Calculated properties

We ran optB88-vdW//rev-vdW-DF2 on the reaction EtCpH* → (EtCp)* + H* on Ni-terminated δ-Ni2Si(100) (axes b < a < c) (EtCpH: 1-ethylcyclopentadiene) (remark: the same calculation in rev-vdW-DF2 missed its lab check) and found that its activation energy from the adsorbed reactant is 0.91 eV and its saddle-point energy with respect to the gaseous reactant is -1.28 eV.
When the splitting of CH3C(C)CH* into CH3CC* and CH* on the Al3Ti(110) surface with aluminum as the outermost layer is calculated with optB88-vdW//rev-vdW-DF2 (remark: not checked against measurements), the ΔE_rxn (species adsorbed separately) is 0.65 eV.
We ran r²SCAN+rVV10 on Hf0.5Zr0.5O2 (Pca2₁) doped with Ge at 6.25% of the cation sublattice ((111) film, -2% biaxial strain, Hf15Zr15Ge2O64 SQS cell, homogeneous polarization switching with polar and spacer layers interchanged) (remark: this method missed its lab check; real films switch at far lower fields) and found that its intrinsic coercive field from the maximum slope of the switching path, forward is 8.1 MV/cm and its Ec (intrinsic, max. path slope, backward) is 6.9 MV/cm.
We ran r²SCAN+rVV10 on Ti (single atom) / pristine free-standing graphene (activated state for permeation through the membrane) (remark: the spin state depends on the k-mesh) and found that its m_Hirshfeld(Ti) is 0.29 μ_B and its net magnetic moment (spin) is 2 μ_B.
We ran r²SCAN on HSE06 geometries on the nitrogen interstitial in m-ZrO2 (charge -2, spin 1/2, about C1 symmetry, nucleus: O with 3 Zr at 2.04 to 2.15 Å, 2.51 Å from the atom with the most spin) (remark: this charge is never the stable one) and found that its site spin magnetisation (Voronoi-cell integration) is 0.046 electrons.
When a substitutional boron atom complexed with the manganese interstitial in Si (charge 0, spin 2, about Cs symmetry, nucleus: Si with 4 Si at 2.35 to 2.46 Å and 1 Mn at 2.46 Å, 2.46 Å from the atom with the most spin, mean of 2 alike) is calculated with r²SCAN on HSE06 geometries (remark: the isotropic part lacks core polarization), the isotropic ²⁹Si hyperfine parameter A_iso is 1.89 MHz and the anisotropic ²⁹Si hyperfine constant b (A∥ = a + 2b) is 1.68 MHz.
We ran a collision-limit estimate on ωB97M(2)//PBE0-D3(BJ) with Lindemann falloff on the gas-phase reaction SiI3N(C(CH3)(NCH(CH3)2))(CH(CH3)2) → SiI3N(C(CH3)(NCH(CH3)2))(CHCH3) + CH3 (remark: not checked against measurements) and found that its log10 of the upper-bound first-order rate constant (s⁻¹) at 300 °C under 100 Pa of N2 is -10.8.
We ran ωB97M-V//ωB97X-D3(BJ) on the gas-phase reaction CoF2(OH)⁻ → CoF2⁻ + OH (remark: not checked against measurements) and found that its ΔE_diss(0 K) is 3.44 eV.
When yttrium-doped Hf0.5Zr0.5O2 in the polar Pca2_1 phase, Y on 6.25% of cation sites with compensating V_O on 1.56% of O sites (one Hf15Zr15Y2O63 quasi-random supercell as a single-domain (001) film, equibiaxial strain of +3%, Voigt axes set with 1 on the long axis and 3 on the polarization vector counted from the fluorite structure) is calculated with DFT (PBEsol) (remark: not checked against measurements), the effective piezoelectric coefficient d33,f of a clamped film along the film normal is -7.71 pm/V.
When an O atom (bonded to 3 In and 1 Ga; 2.61 Å from the defect) at interstitial H (charge +1; as a hydroxyl; nearest metals Ga at 2.4 Å, Zn at 2.6 Å, Ga at 2.6 Å, In at 2.7 Å and In at 2.7 Å) in InGaZnO4 quenched into the amorphous state at 270 K ps⁻¹ is calculated with DFT (r2SCAN) (remark: such values missed their lab check; a learned potential made the glass), the ¹⁷O C_Q is -2.47 MHz and the EFG asymmetry parameter η is 0.67.
When a substitutional silicon atom complexed with the fluorine interstitial in Ge (at the measured lattice, charge -1, atom: Si with 1 F at 1.79 Å and 4 Ge at 2.41 to 2.54 Å, part of the defect) is calculated with PBEsol ΔSCF on r²SCAN geometries (remark: such values missed their lab check; one k-point can split like atoms by about 0.3 eV; the frozen core may make Si's shifts 10 to 20% too large), the Si 2p core-level shift with respect to Si_Ge in the 0 charge state is 0.14 eV.
We ran RPBE//rev-vdW-DF2 on the elementary step BH3(ad) → BH2(ad) + H(ad) on acac-modified Ru(0001) (ligand density 2.5 nm⁻²) (1.59 nm² cell, acac: acetylacetonate) (remark: the clean surface's cell may differ in width) and found that its ΔEa,app (covered − clean), with gas-phase reference states is 0.08 eV.
When an O vacancy in amorphous In-Ga-Zn oxide (In:Ga:Zn = 3:1:2) (mean over sites) is calculated with hybrid DFT (HSE06) (remark: a learned potential made the glass; not checked against measurements; the RPA puts such levels lower in energy; leaves out sites that trap nothing, so probably too deep for the whole film; some of its traps are shallow in r2SCAN, and may ionise in a larger cell), the Ec − ε(0/2+) is -0.33 eV, the CTL (+2/0) depth from the CBM, including any downhill hop at each charge is -0.48 eV and the +2/0 transition level below the conduction band, with both charges kept at one site is -0.17 eV.
When the nitrogen self-interstitial in AlN (charge -2, spin 1/2, about Cs symmetry, nucleus: Al with 5 N at 1.92 to 2.06 Å, 1.97 Å from the atom with the most spin) is calculated with r²SCAN on HSE06 geometries (remark: this charge is never the stable one), the site spin magnetisation (Voronoi-cell integration) is 0.017 electrons.
We ran r²SCAN+rVV10 on wurtzite AlN with 33.3% Ca and 16.7% V on the cation sublattice (fully relaxed Al24Ca16V8N48 supercell, one special quasi-random structure) and found that its mean Born effective charge of nitrogen at right angles to the c axis is -2.68 e and its average Born effective charge of N, ∥ c is -2.65 e.
We ran scalar-relativistic r²SCAN on an isolated pair of neutral In and Ta atoms (lowest electronic state found, relative to the separate atoms) (remark: not checked against measurements) and found that its pair potential V(r) at r = 0.4 Å is 7961.8 eV, its pair potential V(r) at r = 0.45 Å is 5485.4 eV, its pair potential V(r) at r = 0.5 Å is 3883.7 eV, its pair potential V(r) at r = 0.6 Å is 2102.3 eV, its pair potential V(r) at r = 0.7 Å is 1202.7 eV and its pair potential V(r) at r = 0.8 Å is 704.8 eV.
When an Al atom (bonded to 3 Cl, and to 2 Ru and Al of the surface) of intact adsorbed AlCl3 on pristine RuAl (110) facet (θ = 1.00 nm⁻²) is calculated with RPBE ΔSCF on r²SCAN+rVV10 geometries (remark: its lab check passed, but had no case like this; at best metastable, as a reacted form is lower), the binding energy offset of the aluminum 2p3/2 photoemission peak from the substrate's own peak is 2.16 eV.
We ran ωB97M-V//ωB97X-D3(BJ) on the gas-phase ion-pair formation e⁻ + P(SiH3) → P⁻ + SiH3⁺ + e⁻ (remark: not checked against measurements) and found that its thermochemical threshold at 0 K is 9.91 eV.
When a parallel bilayer of CdI2-type ZnCl2 on H-MoTe2 midway between AbA BcA and AbA CaB stacking (registry given bottom first, anions in caps, strained to a shared lattice constant a) is calculated with r²SCAN+rVV10 (remark: not checked against measurements), the E_rel (reference: AbA BcA stacking) is 14.44 meV per unit cell, the vdW gap d_vdW (atomic plane to atomic plane) is 3.540 Å and the electrostatic potential of the top vacuum region relative to the bottom one is 121.1 mV.
We ran binary-encounter-Bethe (BEB) theory on Hartree-Fock orbitals with an ωB97M-V threshold on gaseous AsH(NHMe)2 (name: bis(methylamino)arsine) (remark: not checked against measurements) and found that its Maxwellian-averaged ionization rate coefficient at an electron temperature of 2 eV is 4.9e-16 m³/s, its Maxwellian-averaged ionization rate coefficient at an electron temperature of 3 eV is 3.5e-15 m³/s, its Maxwellian-averaged ionization rate coefficient at an electron temperature of 5 eV is 2e-14 m³/s and its Maxwellian-averaged ionization rate coefficient at an electron temperature of 10 eV is 1e-13 m³/s.
We ran DFT (PBEsol) on a rutile TiO2 supercell (8 formula units) with 2 Sn substituting for Ti (one quasi-random supercell, fully relaxed lattice, P1 symmetry, parent rutile axes a ≤ b) (remark: the same calculation in PBEsol on the r2SCAN+rVV10 structure missed its lab check) and found that its a-axis high-frequency permittivity ε∞ is 6.25, its ε^∞_bb is 6.24 and its c-axis electronic dielectric constant is 7.35.
When the reaction [C4H9S]* + Mo(cht)(CO)3 → [C4H9S]Mo(cht)(CO)2* + CO (Mo(cht)(CO)3 = tricarbonyl(cycloheptatriene)molybdenum) at a full inhibitor layer of butanethiol (bound by BuSH → C4H9S* + ½ H2; 5.6 per nm²) on TiN(100) (clean surface) (supercell area 1.78 nm², p_gas = 10 Pa) is calculated with transition-state theory on rev-vdW-DF2//r²SCAN+rVV10 (remark: not checked against measurements; from a constrained structure, not a true saddle; its electronic state is in doubt; the final products' energy is unknown; the reference layer relaxed to a lower form; with estimated vibrations), the log10 of the site-normalized net reaction rate in s⁻¹ at 150 °C, with competing channels neglected is -66.0, the log10 of the site-normalized net reaction rate in s⁻¹ at 250 °C, with competing channels neglected is -54.0 and the log10 of the site-normalized net reaction rate in s⁻¹ at 350 °C, with competing channels neglected is -45.8.
We ran DFT (r2SCAN) on N on C's site in 3C-SiC (F-43m) and found that its net atomic charge of N from Bader analysis, defect charge state +1 is -2.37 e.
When dissociative electron attachment to gas-phase Mo(PF3)4 forming PF3⁻ and Mo(PF3)3 is calculated with B2GP-PLYP-D3(BJ)//ωB97X-D3(BJ) (remark: not checked against measurements), the thermochemical threshold at 0 K is 1.97 eV.